[r2SCAN+rVV10] Pt (111), bare, HfCl4 adsorbed, 1.07 nm² cell (remark: its electronic state is in doubt): shortest distance from the molecule's Hf to the surface's Pt = 2.53 Å, shortest distance from the molecule's Cl to the surface's Pt = 2.42 Å, elongation of the molecule's most stretched Hf-Cl bond on adsorption = 9 %, net Bader charge of the adsorbed molecule = 0.16 e